Compound, Symmetry, Functional, Largest shear thickness coupling k2 [%], Largest clamped film e31f [C/m²], Largest harvesting figure [GPa]
CaPtTeO6, "P312, trigonal", r2SCAN, 0.9, 0.34, 1.3